DFT results

Compound, Functional, Calculated energy band gap [eV], expt.
zinc-blende gallium phosphide, PBEsol, 1.50, "band gap = 2.25 eV (zincblende, indirect)"